First-principles data

In<sub>2</sub>Sc<sub>2</sub>YN<sub>5</sub> (Imm2)
functional: DFT (PBE)
mean distance from Y to its 6 nearest neighbours: 2.381 Å

Y3Sc4N7 (C2/m)
functional: DFT (PBE)
mean distance from Y to its 6 nearest neighbours: 2.393 Å

YLa<sub>2</sub>S<sub>3</sub> (Immm)
functional: DFT (PBE)
mean distance from Y to its 6 nearest neighbours: 2.821 Å